DFT results

According to ωB97M-V/SMD//B3LYP-D4 with 12 explicit outer waters, the aqueous complexation reaction [RuO(H₂O)₅]2+ + H₂O₂ = [Ru(HO₂)(OH)(H₂O)₄]2+ + H₂O (ligand, in any protonation state: peroxide) (remark: not checked against measurements, and ωB97M-V/SMD's mean absolute error on binding constants is 1.8 log units) has a logarithm of the equilibrium constant (log_10 K) at 25 °C of 3.3 and a standard reaction Gibbs energy at 25 °C of -18.7 kJ/mol.
At the ωB97M-V/SMD//B3LYP-D4 with 12 explicit outer waters plus a DLPNO-CCSD(T) correction found without them level, the solution-phase exchange [Ge(OH)₅]⁻ + HF ⇄ [GeF(OH)₄]⁻ + H₂O (solvent: water) (remark: not checked against measurements, and ωB97M-V/SMD's mean absolute error on binding constants is 1.8 log units) shows a logarithm of the equilibrium constant (log_10 K) at 25 °C of 5.4.
According to ωB97M-V/C-PCM//B3LYP-D4 with no outer waters, the solution-phase exchange [SiF₃(OH)₂]⁻ + HF ⇄ [SiF₄(OH)]⁻ + H₂O (solvent: water) (remark: not checked against measurements, and ωB97M-V/SMD's mean absolute error on binding constants is 8.1 log units) has a logarithm of the equilibrium constant (log_10 K) at 25 °C of 6.6.
According to ωB97M-V/SMD//B3LYP-D4 with no outer waters, the complexation of aqueous Ti(OH)₄(H₂O)₂ by C₃H₇NO₂ to form Ti(C₃H₆NO₂)(OH)₃(H₂O) plus 2 H₂O (ligand, in any protonation state: β-alaninate) (remark: not checked against measurements, and ωB97M-V/SMD's mean absolute error on binding constants is 8.1 log units) has a logarithm of the equilibrium constant (log_10 K) at 25 °C of 5.3 and a standard reaction Gibbs energy at 25 °C of -30.1 kJ/mol.
According to r2SCAN-D4/SMD//B3LYP-D4 with no outer waters, the ligand-exchange equilibrium [Hf(OH)₂(H₂O)₆]²⁺ + C₂H₅NO₂ ⇌ [Hf(C₂H₅NO₂)(OH)₂(H₂O)₃]²⁺ + 3 H₂O in water (ligand, in any protonation state: glycinate) (remark: not checked against measurements, and ωB97M-V/SMD's mean absolute error on binding constants is 8.1 log units) has a logarithm of the equilibrium constant (log_10 K) at 25 °C of 7.5.
According to ωB97M-V/SMD//B3LYP-D4 with 12 explicit outer waters, the aqueous equilibrium [NbO(OH)4(H2O)]⁻ + C3H4O4 ⇌ [NbO(C3H2O4)(OH)2(H2O)]⁻ + 2 H2O (ligand, in any protonation state: malonate) (remark: not checked against measurements, and ωB97M-V/SMD's mean absolute error on binding constants is 1.8 log units) has a logarithm of the equilibrium constant (log_10 K) at 25 °C of 10.3 and a standard reaction Gibbs energy at 25 °C of -58.6 kJ/mol.
At the r2SCAN-D4/SMD//B3LYP-D4 with no outer waters level, the aqueous equilibrium [Ge(OH)5]⁻ + H4SiO4 ⇌ [Ge(H3SiO4)(OH)4]⁻ + H2O (ligand, in any protonation state: silicate) (remark: not checked against measurements, and ωB97M-V/SMD's mean absolute error on binding constants is 8.1 log units) shows a logarithm of the equilibrium constant (log_10 K) at 25 °C of 3.0.
According to r2SCAN-D4/SMD//B3LYP-D4 with no outer waters, the aqueous equilibrium [GeF2(OH)4]²⁻ + HF ⇌ [GeF3(OH)3]²⁻ + H2O (remark: not checked against measurements, and ωB97M-V/SMD's mean absolute error on binding constants is 8.1 log units) has a logarithm of the equilibrium constant (log_10 K) at 25 °C of 10.9.
At the DLPNO-CCSD(T)/CBS//B3LYP-D4 plus ωB97M-V/SMD solvation with no outer waters level, the solution-phase exchange [CrO₂F₂(OH)]⁻ + HF ⇄ [CrO₂F₃]⁻ + H₂O (solvent: water) (remark: not checked against measurements, and ωB97M-V/SMD's mean absolute error on binding constants is 8.1 log units; a large T1 diagnostic) shows a logarithm of the equilibrium constant (log_10 K) at 25 °C of 4.0.
According to r2SCAN-D4/SMD//B3LYP-D4 with no outer waters, the binding of C₉H₇NO to [MoO₄]²⁻ in water to give [MoO₃(C₉H₆NO)(OH)]²⁻ (ligand, in any protonation state: 8-hydroxyquinolinate) (remark: not checked against measurements, and ωB97M-V/SMD's mean absolute error on binding constants is 8.1 log units) has a logarithm of the equilibrium constant (log_10 K) at 25 °C of -4.7.
According to LC-ωPBE-D3(BJ)/SMD//B3LYP-D4 with no outer waters, the aqueous equilibrium [TaF5(OH)]⁻ + HF ⇌ [TaF6]⁻ + H2O (remark: not checked against measurements, and ωB97M-V/SMD's mean absolute error on binding constants is 8.1 log units) has a logarithm of the equilibrium constant (log_10 K) at 25 °C of 7.8.
According to r2SCAN-D4/SMD//B3LYP-D4 with no outer waters, [RuO₂F(OH)(H₂O)](aq) + HF(aq) = [RuO₂F₂(H₂O)](aq) + H₂O (remark: not checked against measurements, and ωB97M-V/SMD's mean absolute error on binding constants is 8.1 log units) has a logarithm of the equilibrium constant (log_10 K) at 25 °C of -0.2.
According to PBE0-D3(BJ)/SMD//B3LYP-D4 with no outer waters, the aqueous equilibrium [WO3(OH)]⁻ + C6H6O2 ⇌ [WO2(C6H4O2)(OH)(H2O)]⁻ (ligand, in any protonation state: catecholate) (remark: not checked against measurements, and ωB97M-V/SMD's mean absolute error on binding constants is 8.1 log units) has a logarithm of the equilibrium constant (log_10 K) at 25 °C of 3.0.
According to ωB97M-V/C-PCM//B3LYP-D4 with no outer waters, the ligand-exchange equilibrium [Zr(OH)₂(H₂O)₆]²⁺ + C₂H₂O₄ ⇌ [Zr(C₂O₄)(H₂O)₆]²⁺ + 2 H₂O in water (ligand, in any protonation state: oxalate) (remark: not checked against measurements, and ωB97M-V/SMD's mean absolute error on binding constants is 8.1 log units) has a logarithm of the equilibrium constant (log_10 K) at 25 °C of 5.6.
At the ωB97M-V/SMD//B3LYP-D4 with no outer waters level, the aqueous equilibrium [WO2(OH)2(H2O)2] + H2O2 ⇌ [WO(O2)(OH)2(H2O)2] + H2O (ligand, in any protonation state: peroxide) (remark: not checked against measurements, and ωB97M-V/SMD's mean absolute error on binding constants is 8.1 log units) shows a logarithm of the equilibrium constant (log_10 K) at 25 °C of 2.6 and a standard reaction Gibbs energy at 25 °C of -15.0 kJ/mol.
At the ωB97M-V/SMD//B3LYP-D4 with no outer waters and a literature proton hydration energy level, the aqueous equilibrium [Zr(OH)4(H2O)2] + HSO3⁻ + H⁺ ⇌ [Zr(SO3)(OH)2(H2O)4] (ligand, in any protonation state: sulfite) (remark: not checked against measurements, and ωB97M-V/SMD's mean absolute error on binding constants is 8.1 log units) shows a logarithm of the equilibrium constant (log_10 K) at 25 °C of 6.1 and a standard reaction Gibbs energy at 25 °C of -34.7 kJ/mol.
According to PBE0-D3(BJ)/SMD//B3LYP-D4 with no outer waters, [Hf(OH)₄(H₂O)₂](aq) + H₄SiO₄(aq) = [Hf(H₃SiO₄)(OH)₃(H₂O)₂](aq) + H₂O (ligand, in any protonation state: silicate) (remark: not checked against measurements, and ωB97M-V/SMD's mean absolute error on binding constants is 8.1 log units) has a logarithm of the equilibrium constant (log_10 K) at 25 °C of 4.4.
At the LC-ωPBE-D3(BJ)/SMD//B3LYP-D4 with no outer waters and a literature proton hydration energy level, the formation of [GeCl(OH)₃] and H₂O from [Ge(OH)₄], Cl⁻ and H⁺ in aqueous solution (remark: not checked against measurements, and ωB97M-V/SMD's mean absolute error on binding constants is 8.1 log units) shows a logarithm of the equilibrium constant (log_10 K) at 25 °C of 6.1.
At the r2SCAN-D4/SMD//B3LYP-D4 with no outer waters level, [MoO₂(C₃H₃O₄)(OH)(H₂O)](aq) + C₃H₄O₄(aq) = [MoO₂(C₃H₃O₄)₂(H₂O)](aq) + H₂O (ligand, in any protonation state: malonate) (remark: not checked against measurements, and ωB97M-V/SMD's mean absolute error on binding constants is 8.1 log units) shows a logarithm of the equilibrium constant (log_10 K) at 25 °C of -1.7.
According to DLPNO-CCSD(T)/CBS//B3LYP-D4 plus ωB97M-V/SMD solvation with no outer waters, [SnF₃(OH)(H₂O)₂](aq) + HF(aq) = [SnF₄(H₂O)₂](aq) + H₂O (remark: not checked against measurements, and ωB97M-V/SMD's mean absolute error on binding constants is 8.1 log units) has a logarithm of the equilibrium constant (log_10 K) at 25 °C of 5.5.
At the LC-ωPBE-D3(BJ)/SMD//B3LYP-D4 with no outer waters level, [TaO(OH)₃(H₂O)₂](aq) + C₄H₆O₄(aq) = [TaO(C₄H₅O₄)(OH)₂(H₂O)₂](aq) + H₂O (ligand, in any protonation state: succinate) (remark: not checked against measurements, and ωB97M-V/SMD's mean absolute error on binding constants is 8.1 log units) shows a logarithm of the equilibrium constant (log_10 K) at 25 °C of 4.2.
At the r2SCAN-D4/SMD//B3LYP-D4 with no outer waters level, [Sn(OH)₄(H₂O)₂](aq) + C₂H₄O₂(aq) = [Sn(C₂H₃O₂)(OH)₃(H₂O)₂](aq) + H₂O (ligand, in any protonation state: acetate) (remark: not checked against measurements, and ωB97M-V/SMD's mean absolute error on binding constants is 8.1 log units) shows a logarithm of the equilibrium constant (log_10 K) at 25 °C of 2.7.
According to r2SCAN-D4/SMD//B3LYP-D4 with 12 explicit outer waters, the aqueous equilibrium [MoO3(OH)]⁻ + C2H5NO2 ⇌ [MoO3(C2H4NO2)]⁻ + H2O (ligand, in any protonation state: acetohydroxamate) (remark: not checked against measurements, and ωB97M-V/SMD's mean absolute error on binding constants is 1.8 log units) has a logarithm of the equilibrium constant (log_10 K) at 25 °C of 2.5.
According to r2SCAN-D4/SMD//B3LYP-D4 with 12 explicit outer waters, the aqueous equilibrium [TeCl(OH)3(H2O)2] + Cl⁻ + H⁺ ⇌ [TeCl2(OH)2(H2O)] + 2 H2O (remark: not checked against measurements, and ωB97M-V/SMD's mean absolute error on binding constants is 1.8 log units) has a logarithm of the equilibrium constant (log_10 K) at 25 °C of -3.6.